First-principles data

Cu2GeSn3O6 [Cm] by PBEsol (remark: doubtful: it relaxed to a cell whose proportions differ from the given one's by over 8%) => mean atomic volume 15.8 Å^3/atom
KrF$_3$ [P2$_1$/c], 1.5 GPa by r2SCAN+D3(BJ) => mean atomic volume 15.0 Å^3/atom
Si$_3$N [Cmmm], 1.5 GPa by vdW-DF2 => mean atomic volume 27.8 Å^3/atom
MnRh$_5$Ni$_2$ [I4/mmm] by PET-OMat-S (machine-learned potential) => mean atomic volume 13.1 Å^3/atom
Hf$_4$RhCu [Cmmm] by r2SCAN+rVV10 => mean atomic volume 18.3 Å^3/atom
Ba$_2$Pd$_6$GaAs [R$\bar{3}$m], -1% strain applied along the [0001] axis by PBEsol => mean atomic volume 21.2 Å^3/atom
Zr$_5$Ge$_3$ [P6$_3$/mcm], 6 GPa by MACE-MPA-0 (machine-learned potential) => mean atomic volume 18.9 Å^3/atom
Ti$_2$ZrTaW$_4$Si$_4$ [Amm2] by PBEsol => mean atomic volume 15.0 Å^3/atom
TaW$_7$ [P4/mmm] by r2SCAN => mean atomic volume 16.2 Å^3/atom
RbPbCl3 [I4/mcm] by PBEsol => mean atomic volume 33.2 Å^3/atom
CoRu$_2$Sb [Fm$\bar{3}$m], +2% (111) biaxial strain by SevenNet-l3i5 (machine-learned potential) => mean atomic volume 15.1 Å^3/atom
BaNa$_2$GeSSe$_3$ [Cm], -1% (001) biaxial strain by SevenNet-0 (machine-learned potential) => mean atomic volume 27.7 Å^3/atom